Q: What does HSE give for Cr3Ge (Pm-3n)?
A: The density of states N(E) averaged over approximately EF ± 0.4 eV is 0.514 states/eV per atom.

Task: estimate the r²SCAN result for Ag₃Al₄Ba₂In (P4̄m2).
Answer: density of states N(E) averaged over approximately EF ± 0.4 eV 0.525 states/eV per atom

Task: estimate the MVS result for B₄NiY (I4/mmm).
Answer: density of states N(E) averaged over approximately EF ± 0.4 eV 0.252 states/eV per atom

Q: What does r²SCAN give for divanadium phosphide (V₂P) (Pnma)?
A: The density of states N(E) averaged over approximately EF ± 0.4 eV is 0.748 states/eV per atom.

Task: estimate the r2SCAN+SOC result for a neutral vacancy on the Se sublattice (site 2 of 2) in BiSc₅Se₄ (Immm) (30-atom cell).
Answer: density of states N(E) averaged over approximately EF ± 0.4 eV 0.592 states/eV per atom

Task: estimate the HSE result for Ti4O (Pmmm).
Answer: density of states N(E) averaged over approximately EF ± 0.4 eV 0.457 states/eV per atom

Q: What does r2SCAN+rVV10 give for Ti13Ni2 (P-1)?
A: The density of states N(E) averaged over approximately EF ± 0.4 eV is 1.165 states/eV per atom.

Task: estimate the GGA-PBEsol result for a Cd dopant on a Ca site in CaCu₂Sr₂ (P4/mbm) (1 in 6).
Answer: density of states N(E) averaged over approximately EF ± 0.4 eV 0.630 states/eV per atom

Q: What does GGA-PBEsol give for InMg₅ (C2/m) (remark: doubtful)?
A: The density of states N(E) averaged over approximately EF ± 0.4 eV is 0.396 states/eV per atom.

Q: What does GGA-PBEsol give for an In dopant on a Ga site in GaHfPt (P6̄2c) (1 in 12)?
A: The density of states N(E) averaged over approximately EF ± 0.4 eV is 0.349 states/eV per atom.

Task: estimate the HSE result for NiRh₃Zn₄ (P4/mmm).
Answer: density of states N(E) averaged over approximately EF ± 0.4 eV 0.324 states/eV per atom

Task: estimate the DFT-LDA result for Bi₂CaPd₄ (P4₂/mnm).
Answer: density of states N(E) averaged over approximately EF ± 0.4 eV 0.545 states/eV per atom

Task: estimate the HSE result for Fe₂RhZr₃ (P4/mmm).
Answer: density of states N(E) averaged over approximately EF ± 0.4 eV 0.505 states/eV per atom, spin polarization around the Fermi energy -4.23 % and largest local spin magnetic moment μ_spin 2.568 μB

Task: estimate the r2SCAN+SOC result for a neutral Cu-on-Ag antisite (12-fold site) in AgCu₂ (C2/m) (36-atom cell).
Answer: density of states N(E) averaged over approximately EF ± 0.4 eV 0.295 states/eV per atom

Task: estimate the r²SCAN result for InAu2Sb (Pmmn).
Answer: density of states N(E) averaged over approximately EF ± 0.4 eV 0.338 states/eV per atom

Task: estimate the HSE result for Y6BiSe5 (C2/m).
Answer: density of states N(E) averaged over approximately EF ± 0.4 eV 0.396 states/eV per atom

Q: What does DFT-LDA give for a neutral vacancy on the Ti sublattice (site 2 of 2) in C₅OTi₆ (C2/m) (36-atom cell)?
A: The density of states N(E) averaged over approximately EF ± 0.4 eV is 0.242 states/eV per atom.

Q: What does N12 give for C₆Ta₂WZr₃ (P1)?
A: The density of states N(E) averaged over approximately EF ± 0.4 eV is 0.310 states/eV per atom.

Task: estimate the r²SCAN result for B1 cadmium(II) telluride.
Answer: density of states N(E) averaged over approximately EF ± 0.4 eV 0.461 states/eV per atom

Q: What does r2SCAN-L give for Zr substituting for Ti (next to 9 Pd and 5 Ti) in Ti3Pd5 (P4/mmm) (1 in 12)?
A: The density of states N(E) averaged over approximately EF ± 0.4 eV is 0.748 states/eV per atom.

Task: estimate the r²SCAN result for CMoNZr (P3).
Answer: density of states N(E) averaged over approximately EF ± 0.4 eV 0.441 states/eV per atom

Task: estimate the HSE03 result for CN₃Ti₃V (R3m).
Answer: density of states N(E) averaged over approximately EF ± 0.4 eV 0.347 states/eV per atom

Task: estimate the N12 result for NiSi₄Ta₂Ti (Pmm2).
Answer: density of states N(E) averaged over approximately EF ± 0.4 eV 0.615 states/eV per atom

Q: What does GFN1-xTB (tight binding) give for a Cd dopant on a Cu site in CuS₄Zr₂ (I4₁/amd) (1 in 4)?
A: The density of states N(E) averaged over approximately EF ± 0.4 eV is 1.789 states/eV per atom.

Task: estimate the HSE result for a Cl dopant on a N site (next to 3 Hf and 3 Zr) in ordered Hf₀.₃₇₅Zr₀.₆₂₅N (R3̄m) (1 in 16).
Answer: density of states N(E) averaged over approximately EF ± 0.4 eV 0.254 states/eV per atom

Q: What does r²SCAN give for a Ge dopant on an Al site in AlCo₂Ta₂ (P4/mbm) (1 in 6)?
A: The density of states N(E) averaged over approximately EF ± 0.4 eV is 0.559 states/eV per atom.

Q: What does DFT-LDA give for A15 Cr₃Rh (Pm3̄n)?
A: The density of states N(E) averaged over approximately EF ± 0.4 eV is 1.423 states/eV per atom.

Task: estimate the HISS result for PtPd9Zn2 (P4/mmm).
Answer: density of states N(E) averaged over approximately EF ± 0.4 eV 0.675 states/eV per atom

Task: estimate the mBEEF result for Te₄Zr₅ (I4/m).
Answer: density of states N(E) averaged over approximately EF ± 0.4 eV 0.644 states/eV per atom

Q: What does GGA-PBEsol give for a neutral Ir-on-Ru antisite in Mo5RuIrAl (Pmm2) (32-atom cell)?
A: The density of states N(E) averaged over approximately EF ± 0.4 eV is 0.621 states/eV per atom.

Q: What does MS-PBEl give for a neutral Sn-on-Au antisite (next to 1 Ag, 6 In and 1 Sn) in AgAu₅In₆Sn₃ (P1) (30-atom cell)?
A: The density of states N(E) averaged over approximately EF ± 0.4 eV is 0.327 states/eV per atom.

Q: What does HSE give for an Al dopant on a Ga site in GaN₂Ti₄ (Cmcm) (1 in 6)?
A: The density of states N(E) averaged over approximately EF ± 0.4 eV is 0.337 states/eV per atom.